Computed values

Calculations on NbW7 (space group P4/mmm, no. 123) with r2SCAN yield a lowest of the three principal unscreened plasma energies of 6.31 eV and a lowest volume plasmon energy Ep of 15.48 eV.

Calculations on MoRhP (space group Pnma, no. 62) with r2SCAN yield a lowest of the three principal unscreened plasma energies of 1.91 eV, a lowest volume plasmon energy Ep of 23.80 eV and a width of the hyperbolic region of 0.00 eV.

Calculations on Pt3Ga (space group I4/mcm, no. 140) with r2SCAN yield a lowest of the three principal unscreened plasma energies of 3.76 eV, a lowest volume plasmon energy Ep of 22.31 eV and a width of the hyperbolic region of 0.00 eV.

Calculations on Mg2Ir5BeB2 (space group P4/mbm, no. 127) with r2SCAN yield a lowest of the three principal unscreened plasma energies of 3.86 eV and a lowest volume plasmon energy Ep of 22.57 eV.

With r2SCAN, we obtain for Tc5Si3 (space group I4/mcm, no. 140) a lowest of the three principal unscreened plasma energies of 2.51 eV, a lowest volume plasmon energy Ep of 23.67 eV and a width of the hyperbolic region of 0.00 eV.

Calculations on NbRhP (space group Pnma) with r2SCAN yield a lowest of the three principal unscreened plasma energies of 2.83 eV, a lowest volume plasmon energy Ep of 22.14 eV and a width of the hyperbolic region of 0.00 eV.

Calculations on Cu5Si2S7 (space group Cc, no. 9) with r2SCAN yield a lowest of the three principal unscreened plasma energies of 1.06 eV.

Calculations on Ru2SiB2 (space group I4/mmm, no. 139) with r2SCAN yield a lowest of the three principal unscreened plasma energies of 2.23 eV, a lowest volume plasmon energy Ep of 23.15 eV and a width of the hyperbolic region of 0.00 eV.

With r2SCAN, we obtain for Cr5B2P (space group I4/mcm) a lowest of the three principal unscreened plasma energies of 2.70 eV, a lowest volume plasmon energy Ep of 23.58 eV and a width of the hyperbolic region of 0.00 eV.

With r2SCAN, we obtain for CeCo4B4-type LuRh4B4 a lowest of the three principal unscreened plasma energies of 3.41 eV, a lowest volume plasmon energy Ep of 19.09 eV and a width of the hyperbolic region of 0.00 eV.

Calculations on Pt5AgP (space group P4/mmm, no. 123) with r2SCAN yield a lowest of the three principal unscreened plasma energies of 5.35 eV and a lowest volume plasmon energy Ep of 23.58 eV.

With r2SCAN, we obtain for WPd2 (space group Immm, no. 71) a lowest of the three principal unscreened plasma energies of 3.92 eV, a lowest volume plasmon energy Ep of 23.01 eV and a width of the hyperbolic region of 0.03 eV.

Calculations on Ta2S3 (space group P21/m, no. 11) with r2SCAN yield a lowest of the three principal unscreened plasma energies of 1.19 eV, a lowest volume plasmon energy Ep of 21.48 eV and a width of the hyperbolic region of 0.00 eV.

With r2SCAN, we obtain for Pt5P2 (space group C2/c) a lowest of the three principal unscreened plasma energies of 3.13 eV, a lowest volume plasmon energy Ep of 21.86 eV and a width of the hyperbolic region of 0.00 eV.

Calculations on Ta2WB2 (space group P4/mbm) with r2SCAN yield a lowest of the three principal unscreened plasma energies of 3.07 eV.

With r2SCAN, we obtain for Cr5B3 (space group I4/mcm) a lowest of the three principal unscreened plasma energies of 4.40 eV, a lowest volume plasmon energy Ep of 13.15 eV and a width of the hyperbolic region of 0.00 eV.